Simulation summary

r2SCAN meta-GGA run on oxygen vacancy near the a-HfO2/a-InGaZnO4 interface, 2.0 Å deep in a-InGaZnO4, measured from interface 2 (remark: one site in one model; shallow levels aren't counted; a nearby site is lower; a lower state of another sort isn't counted; a lower structure may be missing) finished: stable charge state q for any E_F in the a-InGaZnO4 gap = 2 e
r2SCAN meta-GGA run on Ge_Al near the a-Al2O3/a-InGaZnO4 interface, 4-coordinated site (all O) in amorphous Al2O3, 0.5 Å away from interface 2 (remark: one site in one model; shallow levels aren't counted) finished: stable charge state q for any E_F in the a-InGaZnO4 gap = 1 e